First-principles data

crystal	system	theory	remark	result
a-InZnO (In:Zn = 2:1)	In atom (with a share of the trapped electrons; neighbours O at 2.08, 2.18, 2.24 and 2.50 Å; nearest metal In at 2.88 Å; 1.33 Å from the defect) at an O vacancy (charge 0; the missing O was bonded to 3 In; nearest metals In at 1.3 Å, In at 1.7 Å, In at 3.4 Å, Zn at 3.5 Å and In at 3.5 Å)	r2SCAN	such values missed their lab check, which had only other elements; a learned potential made the glass; the structure isn't a minimum in HSE06; it may ionize in a larger cell; includes a lasting rearrangement of the glass	quadrupole coupling C_Q of ¹¹⁵In -251 MHz; field-gradient asymmetry η 0.34
amorphous indium gallium zinc oxide with an atomic ratio of In:Ga:Zn = 4:1:1	In atom (bonded to 6 O; 3.54 Å from the defect) at interstitial H (charge -1; as a hydroxyl; nearest metals Zn at 2.5 Å, In at 2.5 Å, In at 2.7 Å, In at 2.8 Å and In at 3.0 Å)	r2SCAN	such values missed their lab check, which had only other elements; a learned potential made the glass; metals trap two of the electrons, and in HSE06 such forms are almost never as stable as charge +1; includes a lasting rearrangement of the glass	quadrupole coupling C_Q of ¹¹⁵In 71 MHz; field-gradient asymmetry η 0.86
amorphous indium gallium zinc oxide with an atomic ratio of In:Ga:Zn = 3:1:1	In atom (bonded to 4 O and 1 H; to 5 O without the defect; 1.80 Å from the defect) at an O vacancy with one H 2.1 Å away (charge -1; as H on metal; the missing O was bonded to 1 In and 3 Zn; the metals nearest to the vacant site are Zn at 1.6 Å, Zn at 1.9 Å, In at 2.0 Å, Zn at 2.7 Å and Zn at 3.3 Å)	LAK on r2SCAN geometries	such values missed their lab check, which had only other elements; a learned potential made the glass; it may ionize in a larger cell; metals trap two of the electrons, and in HSE06 such forms are almost never as stable as charge +1	quadrupole coupling C_Q of ¹¹⁵In -288 MHz
amorphous indium gallium zinc oxide with an atomic ratio of In:Ga:Zn = 5:1:3	In atom (bonded to 5 O at 2.07 to 2.25 Å), non-defective cell, melt-quench realization 6	r2SCAN	such values missed their lab check, which had only other elements; a learned potential made the glass	quadrupole coupling C_Q of ¹¹⁵In -121 MHz; field-gradient asymmetry η 0.55
a-InZnO (In:Zn = 5:1)	In atom (bonded to 6 O; 3.79 Å from the defect) at an O vacancy holding two H (charge 0; as two H on metals; the missing O was bonded to 2 In and 1 Zn; nearest metals Zn at 1.9 Å, In at 2.2 Å, In at 2.4 Å, Zn at 3.2 Å and In at 3.4 Å)	LAK on r2SCAN geometries	such values missed their lab check, which had only other elements; a learned potential made the glass; the structure isn't a minimum in HSE06	quadrupole coupling C_Q of ¹¹⁵In 209 MHz
a-InGaO (In:Ga = 2:1)	In atom (bonded to 5 O; to 6 O without the defect; 2.28 Å from the defect) at an O vacancy (charge +2; the missing O was bonded to 2 In and 1 Ga; nearest metals Ga at 2.1 Å, In at 2.3 Å, In at 2.4 Å, In at 3.4 Å and In at 3.6 Å)	HSE06 on r2SCAN geometries	such values missed their lab check, which had only other elements; a learned potential made the glass	quadrupole coupling C_Q of ¹¹⁵In 117 MHz
amorphous indium gallium zinc oxide with an atomic ratio of In:Ga:Zn = 10:1:1	In atom (bonded to 5 O at 2.01 to 2.31 Å), non-defective cell, melt-quench realization 5	HSE06 on r2SCAN geometries	such values missed their lab check, which had only other elements; a learned potential made the glass	quadrupole coupling C_Q of ¹¹⁵In -342 MHz
amorphous In-Zn oxide (In:Zn = 1:3)	In atom (bonded to 6 O at 2.13 to 2.36 Å), defect-free, quenched sample 7	HSE06 on r2SCAN geometries	such values missed their lab check, which had only other elements; a learned potential made the glass	quadrupole coupling C_Q of ¹¹⁵In -108 MHz
a-InGaO (In:Ga = 3:1)	In atom (bonded to 6 O; 3.27 Å from the defect) at interstitial H (charge -1; as a hydroxyl; nearest metals Ga at 2.7 Å, Ga at 2.7 Å, In at 2.8 Å, In at 2.8 Å and Ga at 3.2 Å)	r2SCAN	such values missed their lab check, which had only other elements; a learned potential made the glass; metals trap two of the electrons, and in HSE06 such forms are almost never as stable as charge +1; includes a lasting rearrangement of the glass	quadrupole coupling C_Q of ¹¹⁵In -163 MHz; field-gradient asymmetry η 0.50
amorphous indium gallium zinc oxide with an atomic ratio of In:Ga:Zn = 3:2:1	In atom (bonded to 4 O and 1 H; to 5 O without the defect; 1.90 Å from the defect) at an O vacancy holding one H (charge +1; as H on metal; the missing O was bonded to 1 In, 1 Ga and 2 Zn; nearest metals In at 2.0 Å, Zn at 2.1 Å, Zn at 2.3 Å, Ga at 2.5 Å and In at 3.6 Å)	LAK on r2SCAN geometries	such values missed their lab check, which had only other elements; a learned potential made the glass; includes a lasting rearrangement of the glass	quadrupole coupling C_Q of ¹¹⁵In -112 MHz
amorphous In2O3	In atom (bonded to 6 O; 3.12 Å from the defect) at an O vacancy (charge +2; the missing O was bonded to 3 In; nearest metals In at 2.2 Å, In at 2.3 Å, In at 2.4 Å, In at 3.1 Å and In at 3.2 Å)	LAK on r2SCAN geometries	such values missed their lab check, which had only other elements; a learned potential made the glass	quadrupole coupling C_Q of ¹¹⁵In -73 MHz
a-InGaO (In:Ga = 1:1)	In atom (bonded to 4 O; to 5 O without the defect; 2.15 Å from the defect) at an O vacancy with one H 3.0 Å away (charge +1; as H on metal; the missing O was bonded to 2 In and 2 Ga; the metals nearest to the vacant site are In at 2.2 Å, Ga at 2.4 Å, Ga at 2.4 Å, In at 2.8 Å and Ga at 3.4 Å)	LAK on r2SCAN geometries	such values missed their lab check, which had only other elements; a learned potential made the glass	quadrupole coupling C_Q of ¹¹⁵In -137 MHz
amorphous In-Ga oxide (In:Ga = 1:2)	In atom (bonded to 5 O; 3.90 Å from the defect) at an O vacancy (charge +2; the missing O was bonded to 1 In and 3 Ga; nearest metals Ga at 1.8 Å, Ga at 2.3 Å, In at 2.8 Å, Ga at 3.2 Å and Ga at 3.5 Å)	LAK on r2SCAN geometries	such values missed their lab check, which had only other elements; a learned potential made the glass; the sign means little, as η is near 1	quadrupole coupling C_Q of ¹¹⁵In -170 MHz
a-InZnO (In:Zn = 1:1)	In atom (bonded to 5 O at 2.09 to 2.27 Å), non-defective cell, melt-quench realization 5	r2SCAN	such values missed their lab check, which had only other elements; a learned potential made the glass	quadrupole coupling C_Q of ¹¹⁵In -270 MHz; field-gradient asymmetry η 0.75